Computed values

compound	symmetry	system	theory	remark	result	experiment
AgZn	Fd-3m, no. 227	-	LDA	-	density of states N(E) averaged over approximately EF ± 0.4 eV 0.256 states/eV per atom	-
Ba3ZrRu2O9	P63/mmc	-	PBEsol+DMFT	-	maximum long-time d-shell magnetic moment in the paramagnetic phase 0.978 μB; max. d-shell μ_inst 1.681 μB	-
AgFeS2O8	C2/m	neutral O interstitial, 36-atom cell	PBEsol	not the ground state	total spin moment per cell 15 μB; largest single-site spin moment (m_max) 3.867 μB	-
Nb3B4	Immm	(010) surface, 4.9 Å film	PBEsol	-	electron work function 4.41 eV	Nb3B4 (Immm): work function = 3.89 eV (298 K)
Al3Ga7	P-1, no. 2	neutral missing gallium atom (site 1 of 4), calculated in a cell of 30 atoms	HISS	-	density of states N(E) averaged over approximately EF ± 0.4 eV 0.338 states/eV per atom	-
Sn4SiGe3	Pm, no. 6	neutral missing tin atom (site 8 of 8), calculated in a cell of 32 atoms	r2SCAN	doubtful: a label or description may not fit the structure that was computed	mean outward relaxation of the nearest neighbours around the defect -0.677 Å; largest displacement of a host atom 2.157 Å	-
MgSn2HgSe4	P2/m	neutral Mg-on-Sn antisite (site 1 of 2), 32-atom cell	HSE06	-	density of states N(E) averaged over approximately EF ± 0.4 eV 0.129 states/eV per atom	-
Ir2RuW3	P4/mmm, no. 123	(101) surface plane, 8.0 Å slab	HSE06	doubtful: it includes the strain energy of another functional's geometry	γ_surf 3.56 J/m^2	-
neodymium orthoarsenate	I41/a, no. 88	(001) surface plane, 8.6 Å slab	PBEsol	-	total magnetic moment per atom 0.50 μ_B/atom	-
Mo2WZrS8	P-6m2, no. 187	neutral missing sulfur atom (site 4 of 4), calculated in a cell of 36 atoms	r2SCAN+rVV10	-	density of states N(E) averaged over approximately EF ± 0.4 eV 0.191 states/eV per atom	-
YSc3Ni4	R-3m	(10-10) surface, 3.8 Å film	r2SCAN+rVV10	-	electron work function 2.72 eV	-
α-gadolinium(III) sulfide	-	selenium atom occupying a sulfur lattice site (site 3 of 3), 1-in-24 replacement	r2SCAN	doubtful: it includes the strain energy of another functional's geometry	substitutional energy 0.51 eV	-
TcCa2LiH6	Fm-3m, no. 225	molybdenum atom occupying a technetium lattice site, 1-in-4 replacement	r2SCAN+rVV10	-	total spin moment per cell 1 μB; largest single-site spin moment (m_max) 0.426 μB	-
orthorhombic SiS2	Ibam	Rh substituting for Si, 6.25% Rh	DD-PBE0	doubtful	calculated max. energy gap near EF 2.103 eV	-
In2Al5Sb7	I-4m2	neutral Cu interstitial, 28-atom cell, from the pure elements	r2SCAN	-	energy of formation 1.59 eV	-
WPt6In	P4/mmm	neutral W vacancy, 32-atom cell, from the pure elements	MS1	doubtful: it includes the strain energy of another functional's geometry	energy of formation 0.35 eV	-